r²SCAN-D4//ωB97X-D3(BJ) gives the gas-phase dissociative electron attachment e⁻ + MoMeCl3 → MoMeCl2 + Cl⁻ (remark: not checked against measurements) a thermochemical onset at 0 K of 0.39 eV. B2GP-PLYP-D3(BJ)//ωB97X-D3(BJ) predicts that the gas-phase dissociative ionization e⁻ + Ge(OMe)4 → Ge(OMe)3 + OCH3⁺ (rearranged) + 2 e⁻ (remark: not checked against measurements) has a thermochemical onset at 0 K of 11.09 eV.